First-principles data

According to r²SCAN+rVV10, ClF3 adsorbed on a free monolayer of h-BN (coverage 0.74 per nm², intact) has an adsorption-induced deformation energy of the surface of 0.04 eV, an E_def(adsorbate) of 0.03 eV, an interaction energy of the deformed adsorbate and surface of -0.48 eV, a nonlocal vdW term of the adsorption energy of -0.17 eV, a ΔZPE_ads of 0.01 eV and a largest harmonic wavenumber of the adsorbed species of 652 cm⁻¹.
According to r²SCAN+rVV10, CF2 adsorbed on bare tetragonal SrTiO3(001), SrO-ended (coverage 0.83 per nm², intact) (remark: partly dissociated, with a bond stretched by over 18%; the real surface's reconstruction is left out; at best metastable, as a reacted form is lower in r2SCAN+rVV10) has an adsorption-induced deformation energy of the surface of 0.86 eV, an E_def(adsorbate) of 1.66 eV, an interaction energy of the deformed adsorbate and surface of -5.56 eV, a nonlocal vdW term of the adsorption energy of -0.14 eV, a ΔZPE_ads of 0.03 eV and a largest harmonic wavenumber of the adsorbed species of 1263 cm⁻¹.
At the r²SCAN+rVV10 level, W(NtBu)2(NMe2)2 adsorbed on bare Al(111) (coverage 0.69 per nm², intact) shows an adsorption-induced deformation energy of the surface of 0.44 eV, an E_def(adsorbate) of 2.43 eV, an interaction energy of the deformed adsorbate and surface of -4.33 eV and a nonlocal vdW term of the adsorption energy of -0.98 eV.
At the r²SCAN+rVV10 level, SiMe3Cl adsorbed on GaN(10-10), with one OH on each top Ga and one H on each top N (molecularly adsorbed at 1.01 per nm²) (remark: at best metastable, as a reacted form is lower in r2SCAN+rVV10) shows an adsorption-induced deformation energy of the surface of 0.08 eV, an E_def(adsorbate) of 0.02 eV, an interaction energy of the deformed adsorbate and surface of -0.65 eV and a nonlocal vdW term of the adsorption energy of -0.35 eV.